Compound & System & Functional & Result \\
\hline
gaseous P(OEt)3 & name: triethoxyphosphine & ωB97X-D3(BJ) & minimum P–O distance between central atom and ligand 1.611 Å; maximum centre-to-ligand P–O distance 1.643 Å; smallest O–P–O bond angle 97 degrees; widest angle at phosphorus between two P–O bonds 104 degrees \\
gaseous P(OH)2 & - & PBE0-D3(BJ) & shortest P-O bond length (center to ligand) 1.624 Å; d$_{max}$(P-O), center to ligand 1.652 Å; central P atomic charge from intrinsic atomic orbitals 0.78 e; q$_{Bader}$(P), central atom 1.50 e \\
gaseous PO(OH)2 & name: dihydroxooxophosphorus & ωB97X-D3(BJ) & minimum P–O distance between central atom and ligand 1.474 Å; maximum centre-to-ligand P–O distance 1.606 Å; smallest O–P–O bond angle 97 degrees; widest angle at phosphorus between two P–O bonds 117 degrees \\
gaseous P(OMe)2⁺ & singlet, cation of: dimethoxophosphorus & ωB97X-D3(BJ) & minimum P–O distance between central atom and ligand 1.525 Å; maximum centre-to-ligand P–O distance 1.546 Å; angle subtended at P by two O atoms 105 degrees \\
gaseous PO(OMe)2 & name: dimethoxooxophosphorus & ωB97X-D3(BJ) & minimum P–O distance between central atom and ligand 1.477 Å; maximum centre-to-ligand P–O distance 1.599 Å; smallest O–P–O bond angle 98 degrees; widest angle at phosphorus between two P–O bonds 117 degrees \\